DFT results

* AlN (P6_3mc, no. 186), wurtzite phase, under pure shear stress on the (10-10) plane in the [0001] direction: r2SCAN bond distance r_Al–N (bond with the largest elongation, shear strain 0%) 1.887 Å, bond distance r_Al–N (bond with the largest elongation, shear strain 1.4%) 1.890 Å, bond distance r_Al–N (bond with the largest elongation, shear strain 3.5%) 1.896 Å, bond distance r_Al–N (bond with the largest elongation, shear strain 7%) 1.908 Å, bond distance r_Al–N (bond with the largest elongation, shear strain 10.5%) 1.922 Å, bond distance r_Al–N (bond with the largest elongation, shear strain 14%) 1.939 Å